Calculated properties

In3AlNAs3 [P3m1, trigonal], (0001) plane strained biaxially by +2.4% by HSE06 → strain energy 12.10 meV atom⁻¹, mean biaxial stress (tension positive) 3.266 GPa